First-principles data

CuPd(110) on Nb2O5(110) (B-type pentoxide structure) by r2SCAN+rVV10 with HSE06 band edges -> electron barrier 1.45 eV
Zn(0001)/Li2O(111) (antifluorite structure) interface by r2SCAN+rVV10 with HSE06 band edges -> electron barrier 4.23 eV
AlN(0001)/TaRh3 interface by r2SCAN with HSE06 band edges (remark: this method failed its lab check) -> electron barrier 3.25 eV, hole barrier 2.35 eV
InGaP2(001)/Pd3P interface by r2SCAN with HSE06 band edges (remark: this method failed its lab check) -> electron barrier 0.94 eV, hole barrier 0.80 eV
Si(001)/TiSb2 interface by r2SCAN with HSE06 band edges (remark: this method failed its lab check) -> electron barrier 0.47 eV, hole barrier 0.65 eV
tetragonal Ta4N5(001) contact on hexagonal MnTe(11-20) by r2SCAN+rVV10 with HSE06 band edges (remark: this method failed a lab check: a barrier's change between two metals on one substrate) -> electron barrier 0.60 eV, hole barrier 0.46 eV
Cu(111)/ScPO4(100) (zircon structure) interface by r2SCAN+rVV10 with HSE06 band edges -> electron barrier 2.14 eV
monolayer GeSe on NbS2 by r2SCAN+rVV10 with HSE06 band edges (remark: this method failed a lab check: a barrier's change between two contacts, against spectra) -> electron barrier 1.859 eV, hole barrier 0.012 eV
Cmmm Nb5B6(010) on F-43m GaN(100) by r2SCAN+rVV10 with HSE06 band edges (remark: this method failed a lab check: a barrier's change between two metals on one substrate) -> electron barrier 1.06 eV, hole barrier 1.95 eV
amorphous Ga0.6Y0.4O1.5 on SiGe by r2SCAN with hybrid band edges (remark: a learned potential made the glass; this method failed its lab check) -> electron barrier 0.778 eV, hole barrier 3.65 eV
InAlP2(110)/VSi2 interface by r2SCAN with HSE06 band edges (remark: this method failed a lab check: a barrier's change between two contacts on one III–V crystal; this method failed a lab check: a barrier's change between two nitrides or other such compounds on Si or Ge) -> electron barrier 1.00 eV, hole barrier 1.23 eV
Ni(111)/CaO(001) (rock salt structure) interface by r2SCAN+rVV10 with HSE06 band edges -> electron barrier 2.82 eV